Computed values

At the PBEsol level, hexagonal silicon pyrophosphate in P6₃/m (+2% biaxial strain parallel to (0001), zero out-of-plane strain) shows an energy relative to the unstrained cell of 3.599 meV/atom and a mean in-plane stress, positive in tension of 2.988 GPa.